Crystal  Symmetry  System  Method  Remark  Lowest resonant phonon-scattering frequency, sharp or broad, from the scattering phase shifts [THz]
zinc telluride  F4̄3m  Si incorporated on the Zn sublattice (SiZn), charge q = 0, off-site relaxation of Si, quasi-interstitial beside the vacant site  HSE06 (partly with r²SCAN force constants) + T-matrix  not checked against measurements  2.5
cubic diamond (carbon)  -  Ce on a lattice site (CeC), charge-neutral  HSE06 (partly with r²SCAN force constants) + T-matrix  not checked against measurements; from a small supercell, whose images affect the defect strongly  4.0
cubic boron nitride  -  Cl incorporated on the N sublattice (ClN), charge state +1, 1 unpaired electron  HSE06 (partly with r²SCAN force constants) + T-matrix  not checked against measurements; the defect's scattering is probably a little low; a charged defect's resonance can depend on the cell's size; leaves out scattering by the defect's spin or reorientation  11
3C-silicon carbide  F4̄3m  Cl incorporated on the C sublattice (ClC), defect charge of +1  HSE06 (partly with r²SCAN force constants) + T-matrix  not checked against measurements; the defect's scattering is probably a little low; a charged defect's resonance can depend on the cell's size; from a small supercell, whose images affect the defect strongly  6.0
wurtzite AlN  P63mc  Ta on Al's site, charge +2  PBEsol (partly with r²SCAN force constants) + T-matrix  not checked against measurements; the defect's scattering is probably a little low; a charged defect's resonance can depend on the cell's size  3.1
monoclinic zirconia  P2₁/c  Zn incorporated on the Zr sublattice (ZnZr), defect charge of -2  r²SCAN + T-matrix  not checked against measurements; the defect's scattering is probably a little low; a charged defect's resonance can depend on the cell's size; the host's anharmonic force constants fit less well than usual  2.7
periclase (magnesium oxide)  -  C incorporated on the Mg sublattice (CMg), q = +2, with off-site relaxation of the carbon atom  PBEsol (partly with r²SCAN force constants) + T-matrix  not checked against measurements; the defect's scattering is probably a little low; a charged defect's resonance can depend on the cell's size  5.5
diamond cubic Si  Fd-3m  Fe on Si's site, charge -1, 1 unpaired electron  HSE06 (partly with r²SCAN force constants) + T-matrix  not checked against measurements; leaves out scattering by the defect's spin or reorientation; rough, as its electronic state depends on the k-points  1.8
indium gallium zinc oxide  R3m  Fe incorporated on the Zn sublattice (FeZn), ordered approximant, q = +1 defect with 5 unpaired e⁻  HSE06 (partly with r²SCAN force constants) + T-matrix  not checked against measurements; the defect's scattering is probably a little low; a charged defect's resonance can depend on the cell's size; leaves out scattering by the defect's spin or reorientation; the real, disordered material conducts heat much less well  5.4